{"formula": "ZnV₂O₆ (zinc metavanadate)", "sg": "Pbcn", "case": "Zn self-interstitial (Znᵢ)", "xc": "r2SCAN with HSE06 band edges", "unpaired electron count at charge +2": 0.00, "unpaired electron count at charge +1": 1}
{"formula": "B₆O₁₃Zn₄", "sg": "I4̄3m", "case": "Ge dopant on a B site (Ge_B)", "xc": "r2SCAN with HSE06 band edges", "unpaired electron count at charge +1": 0.00, "unpaired electron count at charge 0": 1, "unpaired electron count at charge -1": 0.00}
{"formula": "Bi₄Hf₃Ni₄", "sg": "I4̄2m", "case": "N dopant on a Bi site (N_Bi), Wyckoff site 4c, atomic coordinates 0, 0.5, 0", "xc": "r2SCAN with HSE06 band edges", "remark": "further charges may be stable", "unpaired electron count at charge -1": 1, "unpaired electron count at charge -2": 0.00}
{"formula": "Ba₂Bi₂O₅", "sg": "P2₁/c", "case": "Bi vacancy (V_Bi)", "xc": "r2SCAN with HSE06 band edges", "unpaired electron count at charge +3": 0.00, "unpaired electron count at charge +2": 1, "unpaired electron count at charge +1": 0.00, "unpaired electron count at charge 0": 1, "unpaired electron count at charge -1": 0.00, "unpaired electron count at charge -2": 1}
{"formula": "rhombohedral AlBiO₃", "case": "Cl dopant on an O site (Cl_O)", "xc": "r2SCAN with HSE06 band edges", "remark": "further charges may be stable", "unpaired electron count at charge +1": 0.00, "unpaired electron count at charge 0": 1}
{"formula": "hexagonal perovskite Ba₅O₁₅Ta₄", "case": "Mo dopant on a Ta site (Mo_Ta), Wyckoff site 2c, atomic coordinates 0, 0, 0.31", "xc": "r2SCAN with HSE06 band edges", "unpaired electron count at charge +1": 0.00, "unpaired electron count at charge 0": 1, "unpaired electron count at charge -1": 2}
{"formula": "AlInSb₂", "sg": "R3m", "case": "Al self-interstitial (Alᵢ)", "xc": "r2SCAN+rVV10 with HSE06 band edges", "remark": "further charges may be stable", "unpaired electron count at charge +2": 1, "unpaired electron count at charge +1": 0.00}
{"formula": "Mg₂SiO₄ (magnesium orthosilicate)", "sg": "Cmc2₁", "case": "Cl dopant on an O site (Cl_O), Wyckoff position 4a (0, 0.45, 0.98)", "xc": "r2SCAN with HSE06 band edges", "remark": "further charges may be stable", "unpaired electron count at charge +1": 0.00, "unpaired electron count at charge 0": 1}